We ran harmonic transition-state theory on rev-vdW-DF2 on the reaction SiH2SiH2* → 2 SiH2* on Si-terminated C54-TiSi2(111) (remark: this method missed its lab check on barriers; the saddle has no imaginary mode on a rigid slab) and found that its log10 of the forward rate constant in s⁻¹ (200 °C) is 8.9, its log10 of the forward rate constant in s⁻¹ (300 °C) is 9.5, its log10 of the forward rate constant in s⁻¹ (400 °C) is 9.9 and its log10 of the backward rate constant in s⁻¹ (300 °C, per site at unit coverages) is 8.1.
When CH₂C(O)CHC(CH)O* → CH₂C(O)CHC(C)O* + H* on Ru(0001) is calculated with harmonic transition-state theory on rev-vdW-DF2 (remark: this method missed its lab check on barriers), the log10 of the forward rate constant in s⁻¹ (200 °C) is 9.4, the log10 of the forward rate constant in s⁻¹ (300 °C) is 10.1, the log10 of the forward rate constant in s⁻¹ (400 °C) is 10.5 and the log10 of the backward rate constant in s⁻¹ (300 °C, per site at unit coverages) is 7.6.
We ran harmonic transition-state theory on rev-vdW-DF2 on Si₃H₈_ads + Cl_ads → SiH₃SiH₂SiH₂_ads + HCl_ads over IrSi(011) with Si termination (cell axes b < a < c) (remark: this method missed its lab check on barriers; only an estimate, as no saddle converged; further bonds break past the saddle) and found that its log10 of the forward rate constant in s⁻¹ (200 °C, per site at unit coverages) is 9.0, its log10 of the forward rate constant in s⁻¹ (300 °C, per site at unit coverages) is 9.5 and its log10 of the forward rate constant in s⁻¹ (400 °C, per site at unit coverages) is 9.8.
When CH₃I* → CH₃* + I* on W(110) is calculated with harmonic transition-state theory on optB88-vdW//rev-vdW-DF2 (remark: the same calculation in rev-vdW-DF2 missed its lab check on barriers), the log10 of the forward rate constant in s⁻¹ (200 °C) is 10.3, the log10 of the forward rate constant in s⁻¹ (300 °C) is 10.8, the log10 of the forward rate constant in s⁻¹ (400 °C) is 11.1, the log10 of the backward rate constant in s⁻¹ (300 °C, per site at unit coverages) is -6.9 and the log10 of the reaction probability per collision from the gas (300 °C) is 0.0.
We ran harmonic transition-state theory on r²SCAN+rVV10//rev-vdW-DF2 on the reaction Ni(Me-amd)* → Ni* + Me-amd* on Ni(111) (Me-amd: N,N'-dimethylacetamidinate) (remark: the same calculation in rev-vdW-DF2 missed its lab check on barriers) and found that its log10 of the forward rate constant in s⁻¹ (200 °C) is 7.7, its log10 of the forward rate constant in s⁻¹ (300 °C) is 8.6, its log10 of the forward rate constant in s⁻¹ (400 °C) is 9.3 and its log10 of the backward rate constant in s⁻¹ (300 °C, per site at unit coverages) is 9.7.
We ran harmonic transition-state theory on rev-vdW-DF2 on CH₃N* → CH₂N* + H* on Ir(111) (remark: this method missed its lab check on barriers) and found that its log10 of the forward rate constant in s⁻¹ (200 °C) is 3.1, its log10 of the forward rate constant in s⁻¹ (300 °C) is 4.8, its log10 of the forward rate constant in s⁻¹ (400 °C) is 6.0 and its log10 of the backward rate constant in s⁻¹ (300 °C, per site at unit coverages) is 5.5.
When dissociation of adsorbed C₂H₂ into CHC* and H* on Al-terminated Al₃Ta(110) is calculated with harmonic transition-state theory on optB88-vdW//rev-vdW-DF2 (remark: the same calculation in rev-vdW-DF2 missed its lab check on barriers), the log10 of the forward rate constant in s⁻¹ (200 °C) is 1.2, the log10 of the forward rate constant in s⁻¹ (300 °C) is 3.4, the log10 of the forward rate constant in s⁻¹ (400 °C) is 4.9, the log10 of the backward rate constant in s⁻¹ (300 °C, per site at unit coverages) is 7.2 and the log10 of the reaction probability per collision from the gas (300 °C) is 0.0.
We ran harmonic transition-state theory on rev-vdW-DF2 on splitting of CHCCCH₂CHCO* into co-products CHCH₂CCCH* and CO* on the (211) face of rhodium (remark: this method missed its lab check on barriers) and found that its log10 of the forward rate constant in s⁻¹ (200 °C) is 8.9, its log10 of the forward rate constant in s⁻¹ (300 °C) is 9.7, its log10 of the forward rate constant in s⁻¹ (400 °C) is 10.2 and its log10 of the backward rate constant in s⁻¹ (300 °C, per site at unit coverages) is 3.5.
We ran harmonic transition-state theory on r²SCAN+rVV10//rev-vdW-DF2 on the reaction SiCl3N(CH3)2* → SiCl2N(CH3)2* + Cl* on Ni/Si-terminated NiSi(111) (remark: the same calculation in rev-vdW-DF2 missed its lab check on barriers; the saddle is mainly another motion than the bond's breaking) and found that its log10 of the forward rate constant in s⁻¹ (200 °C) is 8.3, its log10 of the forward rate constant in s⁻¹ (300 °C) is 9.0, its log10 of the forward rate constant in s⁻¹ (400 °C) is 9.5, its log10 of the backward rate constant in s⁻¹ (300 °C, per site at unit coverages) is -7.4 and its log10 of the reaction probability per collision from the gas (300 °C) is -2.5.
When SiH₄_ads + Cl_ads → SiH₃_ads + HCl_ads over PtSi(011) with Si termination (cell axes b < a < c) is calculated with harmonic transition-state theory on rev-vdW-DF2 (remark: this method missed its lab check on barriers; a lower path, on which other bonds change too, may exist), the log10 of the forward rate constant in s⁻¹ (200 °C, per site at unit coverages) is -2.2, the log10 of the forward rate constant in s⁻¹ (300 °C, per site at unit coverages) is 0.2, the log10 of the forward rate constant in s⁻¹ (400 °C, per site at unit coverages) is 1.9 and the log10 of the backward rate constant in s⁻¹ (300 °C, per site at unit coverages) is 5.6.
We ran harmonic transition-state theory on RPBE//rev-vdW-DF2 on bond scission in HfCl₂* yielding HfCl* + Cl* on Si-terminated HfSi(210) (axes chosen so that b < c < a) and found that its log10 of the forward rate constant in s⁻¹ (200 °C) is 0.3, its log10 of the forward rate constant in s⁻¹ (300 °C) is 2.6, its log10 of the forward rate constant in s⁻¹ (400 °C) is 4.2 and its log10 of the backward rate constant in s⁻¹ (300 °C, per site at unit coverages) is 10.8.
When the surface reaction MoO((CH₃)₃CN)(ads) → MoO(ads) + (CH₃)₃CN(ads) on Mo(110) is calculated with harmonic transition-state theory on optB88-vdW//rev-vdW-DF2 (remark: the same calculation in rev-vdW-DF2 missed its lab check on barriers; a ligand is bound by another atom than usual; no saddle, and the path may rise further), the log10 of the forward rate constant in s⁻¹ (200 °C) is 9.1, the log10 of the forward rate constant in s⁻¹ (300 °C) is 9.8 and the log10 of the forward rate constant in s⁻¹ (400 °C) is 10.2.